DFT results

Crystal, Symmetry, Theory, Remark, Calculated band gap [eV]
LaY3Mo4O14, #2, hybrid DFT (HSE06), -, 0.84
MnFeB2, #26, DFT (r2SCAN), -, 0.00
aragonite-type NdBO3, -, hybrid DFT (HSE06), 4f levels left out, 6.38
La2ZnSnS5, #36, hybrid DFT (HSE06), -, 1.10